Simulation summary

1. alpha-aluminium oxide, defect pair of an Al-site vacancy and substitutional C on the Al site (V_Al–C_Al), charge +2, spin 2, about C1 symmetry, nucleus: Al with 6 O at 1.89 to 1.94 Å, part of the defect, 3.69 Å from the atom with the most spin: HSE (remark: the ground state is unsure; the isotropic part lacks core polarization) ²⁷Al principal hyperfine constant Aii (smallest in magnitude) 0.20 MHz, intermediate-magnitude principal component of A(²⁷Al) -0.34 MHz, aluminum-27 A-tensor principal value with the largest magnitude -0.39 MHz